DFT results

Task: estimate the HSE06 ΔSCF on r2SCAN+rVV10 geometries result for a surface Hf atom (bonded to 6 O, and to F of the adsorbate; 1.5 Å below the adsorbate-free surface's top heavy atom; one of 2 alike) beside reacted F2 (split into 2 × F (on Hf)) on OH-terminated m-HfO2(-111) (terminal OH: 2.3 nm⁻², bridging OH: 2.3 nm⁻²) (coverage 0.76 per nm²) (remark: its lab check passed, but had no case like this; other products may be lower; less sure for a transition metal in a compound).
Answer: binding energy offset of the hafnium 4f7/2 photoemission peak from the substrate's own peak 0.11 eV

Q: What does PBEsol ΔSCF on r2SCAN+rVV10 geometries give for a Hf atom (in C5H5Hf; bonded to 5 C, and to 3 O of the surface) of the adsorbed product of the step O-H* + (O)2Hf(C5H5)(NMe2)* → (O)3Hf(C5H5)* + HNMe2 (earlier: HfCp(NMe2)3 binds at O-H and loses NMe2 as HNMe2, then the grafted group loses NMe2 as HNMe2 to another O-H) on amorphous SiO2 with 4.1 OH per nm² (coverage 0.69 per nm²) (remark: not checked against measurements; one small patch, and a learned potential made the glass; the surface is metastable, as it has a lower form; the product may have lower forms; less sure for a transition metal in a compound)?
A: The Hf 4f7/2 core-level shift relative to Hf bonded to 3 N and 5 C in gas-phase HfCp(NMe2)3 is 2.25 eV.